DFT results

Crystal  Space group  Case  Method  Remark  Overall ΔE per removed atom [eV]
α-AlF3 (11-20) surface  -  reaction Al* + 3 F* + 2 HBr(g) → Al vacancy + AlFBr2(g) + 2 HF(g) at a top Al atom (originally bonded to 5 F), 1.39 nm² surface cell  rev-vdW-DF2//r2SCAN+rVV10  r2SCAN+rVV10 missed its lab check on which materials etch  4.01
bulk crystalline Al2O3  R-3c  etch reaction 1/2 Al2O3(s) + 3 CH3SH(g) → Al(SCH3)3(g) + 1.5 H2O(g)  r2SCAN+rVV10  -  3.17
bulk crystalline HfF4  C2/c  etch reaction HfF4(s) + 2 H2O(g) → HfF2(OH)2(g) + 2 HF(g)  RPBE//r2SCAN+rVV10  only r2SCAN+rVV10 has a lab check's verdict  1.60
CuI (110)  -  reaction Cu* + I* + PMe3(g) → Cu vacancy + CuI(PMe3)(g) at a top Cu atom (originally bonded to 3 I), 1.52 nm² surface cell  RPBE//r2SCAN+rVV10  not checked against measurements; includes a rearrangement of the surface; the vacancy's form may be peculiar to r2SCAN+rVV10  -0.18